{"compound": "TiTaNbCo9", "space_group": "Amm2", "system": "-4.5% uniaxial strain along [001]", "method": "DFT-PBE", "V/N [Å3/atom]": 11.6}
{"compound": "ordered Sn1.5Ge1.5N4", "space_group": "Pm", "system": "+2.25% biaxial strain parallel to (100)", "method": "SevenNet-l3i5+D3(BJ) (machine-learned potential)", "ΔE vs. the undeformed cell [meV/atom]": 6.502, "average in-plane stress (tensile positive) [GPa]": 3.379}
{"compound": "ordered NbAs0.25P0.75", "space_group": "Cc", "system": "Cc ordering, 38% unlike pairs", "method": "PET-MAD-S 1.6 (machine-learned potential)", "V/N [Å3/atom]": 16.4}
{"compound": "zirconium niobium carbide (ZrNbC2)", "space_group": "P-6m2", "method": "DFT-PBE", "remark": "without LO-TO splitting", "ω_max(Γ) [cm⁻¹]": 638}